DFT results

tetragonal Ti3MoCo2 (P4/mmm), (101) slab, 8.6 Å slab / DFT-LDA (remark: doubtful: it includes the strain energy of another functional's geometry) / surface energy per unit area: 2.87 J/m²
PdNi4, slab model of the (110) surface, ~8 Å slab cut parallel to the {210} planes of the cubic parent structure / DFT-LDA / total magnetic moment per atom: 0.60 μB/atom
monoclinic Hf2TiSe4Te2 (C2/m), Sb at the Hf position, site fraction 1/6 / r²SCAN+D3(BJ) / lattice parameter along the a axis: 14.62 Å / b-axis length: 3.763 Å / cell length c: 9.086 Å / average distance from the dopant site to its 6 nearest neighbors: 2.854 Å / ΔV/V (per-atom volumes): 1.391 %
tetragonal BaCo2Si2 (I4/mmm) / MACE-MPA-0 (machine-learned potential) / formation enthalpy: -0.48 eV atom⁻¹